According to r²SCAN, CaBaB₂O₅ (P2₁/c) has a minimum boron–oxygen bond distance d_min of 1.35 angstrom, a minimum calcium–oxygen bond distance d_min of 2.32 angstrom and a minimum barium–oxygen bond distance d_min of 2.62 angstrom.
At the r²SCAN level, AlMoTi₂ (P4/mmm) (remark: metallic, and in good metals electrons carry most of the heat) shows an electronic contribution to the thermal conductivity at 300 K (Wiedemann–Franz law) of 27 W m⁻¹ K⁻¹, a ratio of bulk to shear moduli (K/G) of 2.28, a longitudinal sound velocity of 6.37 km/s, a v_t of 3.35 km/s, an average speed of sound of 3.75 km/s, a θ_D of 442 K and a minimum lattice contribution to the thermal conductivity of 1.1 W m⁻¹ K⁻¹.
At the HSE06 level, LuKSe₂ (R3̄m) shows a calculated smallest direct band-gap energy E_g,dir of 3.84 eV, a calculated band gap with SOC of 2.60 eV and a calculated spin-orbit-corrected direct band-gap energy of 3.71 eV.
According to r²SCAN, BaPd(NO₂)₄·H₂O (P2₁/c) has a calculated E_g of 2.38 eV.
At the r²SCAN level, Mg3Ni4Ga2 (C2/m) shows a shear modulus μ of 37.0 GPa, a Young's modulus (Y) of 96.9 GPa, a Poisson's ratio of 0.31, a crystallographic density D_x of 5.49 g/cc, a bulk modulus (K) of 78.3 GPa and an elastic anisotropy (universal index) of 1.0.
According to r²SCAN, the 197Au Mössbauer parameters of AuAgMgLa (F4̄3m) has a quadrupole splitting ΔE_Q of Au of 0.00 mm/s.
According to r²SCAN, AlPd₅Hf (P4/mmm) has an imaginary dielectric function ε_2 (interband only) at 3 eV of 21 and an imaginary dielectric function ε_2 (interband only) at 5 eV of 7.4.
At the r²SCAN level, PuLa₃S₄ (C2/m) shows a La 5d partial density of states at the Fermi level per eV per La atom of 0.55, a La 4f partial density of states at the Fermi level per eV per La atom of 0.15, a Pu 6d partial density of states at the Fermi level per eV per Pu atom of 0.37, a Pu 5f partial density of states at the Fermi level per eV per Pu atom of 1.76 and a S 3p partial density of states at the Fermi level per eV per S atom of 0.061.
According to r²SCAN, In₄Ir₄Gd₁₆O (F4̄3m) has a shear modulus μ of 30.7 GPa, a Young's modulus (Y) of 80.3 GPa, a Poisson's ratio of 0.31, a crystallographic density D_x of 9.65 g/cc, a bulk modulus (K) of 68.8 GPa and an elastic anisotropy (universal index) of 0.01.
At the r²SCAN level, RbAu(SO4)2 (C2/m) shows an electron effective mass along b of 0.74 m_0.
At the r²SCAN level, InCu₂F₈ (I422) shows a copper 3d occupation number per atom of 9.0, an occupied Cu 3d band center relative to the Fermi level of -2.31 eV, an indium 5s occupation number per atom of 0.4, an occupied In 5s band center relative to the Fermi level of -6.29 eV, an indium 5p occupation number per atom of 0.5 and an occupied In 5p band center relative to the Fermi level of -4.71 eV.
At the r²SCAN+U+rVV10 level, MnRbBr₂F (P4/mmm) shows a ⟨q_Bader⟩(Rb) of 0.84 e, a ⟨q_Bader⟩(Mn) of 1.50 e, a ⟨q_Bader⟩(Br) of -0.76 e and a ⟨q_Bader⟩(F) of -0.83 e.
According to r²SCAN, Al₂Mg₂La (I4/mmm) has a real part of the dielectric function at 633 nm of -2.8 and an ε_2 at 633 nm of 22.
At the r²SCAN level, Sc3ZrCu4 (P4/mmm) shows a minimum scandium–copper bond distance d_min of 2.80 angstrom and a minimum zirconium–copper bond distance d_min of 2.83 angstrom.
At the r²SCAN+rVV10 level, K2Bi2SeS3 (P1) shows a potassium 3p occupation number per atom of 6.0, a mean energy of the filled potassium 3p states measured from the valence band edge of -12.60 eV, a bismuth 6s occupation number per atom of 1.9, a mean energy of the filled bismuth 6s states measured from the valence band edge of -9.95 eV, a bismuth 6p occupation number per atom of 2.3 and a selenium 4p occupation number per atom of 4.8.
According to r²SCAN, AlCoNi₂ (I4/mmm) has a d ln M/d ln V of 0.65 and a bulk modulus (K) of 191 GPa.